DFT results

compound, case, theory, smallest tungsten–chlorine internuclear separation (central atom to ligand) [Å], longest W–Cl distance from the central atom to a ligand [Å], d(W–O) [Å], smallest Cl–W–Cl bond angle [degrees], widest Cl–W–Cl angle [degrees], minimum bond angle θ(Cl–W–O) [degrees]
gaseous WCl5(thf)⁻, "triplet, anion of: pentachloro(tetrahydrofuran)tungsten", ωB97X-D3(BJ), 2.292, 2.399, 2.169, 89, 174, 83